Crystal  Space group  Case  Method  Remark  Isotropic ⁹¹Zr hyperfine coupling a [MHz]
monoclinic zirconium oxide  P21/c, monoclinic  Ca_Zr, charge -1, spin 1/2, about C1 symmetry, nucleus: Zr with 7 O at 2.03 to 2.31 Å, 4.55 Å from the atom with the most spin  PBEsol on HSE06 geometries  this charge is never the stable one; the isotropic part is numerically unsure by about 3 MHz; the isotropic part lacks core polarization  0.45
ordered Hf0.5Zr0.5O2  Pc, monoclinic  H_i–Y_Hf, polar orthorhombic phase, Hf and Zr in alternate (001) planes, charge -1, spin 1/2, about C1 symmetry, nucleus: Zr with 7 O at 2.03 to 2.30 Å, 3.55 Å from the atom with the most spin  PBEsol on HSE06 geometries  hardly checked against measurements for such a metal; this charge is never the stable one; much of the isotropic part may be the PAW potential's error; the isotropic part is numerically unsure by about 3 MHz; the orbital term is left out, and may be large; the isotropic part lacks core polarization  -10.8